Computed values

vdW-DF-C09 run on tetragonal CoAg5 [#123] finished: density of states N(E) averaged over approximately EF ± 0.2 eV = 0.768 states/eV per atom, degree of spin polarisation around EF = -61.92 %, highest spin magnetic moment among all atomic sites = 1.747 Bohr magnetons